Computed values

DFT-HSE06 predicts that SnZnY in P6₃/mmc, no. 194 (biaxial ε∥ = +1%, (0001) plane) has a computed bandgap energy of 0.00 eV.